Formula; Space group; System; Method; Theoretical energy band gap [eV]
NaLiBeGeSe4; I-4; +1% [001] uniaxial strain; HSE06; 3.1
Pb2ZrSnO6; Pmm2; -; HSE06; 3.8